Calculated properties

compound, space group, method, calculated reach of empty surface states into the gap [eV], calculated reach of filled surface states into the gap [eV], calculated part of the gap that surface states fill [eV]
Ba2ZnSb2, Ibam, a search for surface states (r2SCAN), 0.00, 0.02, 0.02